formula, symmetry, case, functional, net spin moment [μ_B/atom]
CrZn3, I4/mmm, -, HISS, 1.02
Gd3NbO7, "C2221, #20", at p = 5 GPa, hybrid DFT (HSE06), 1.91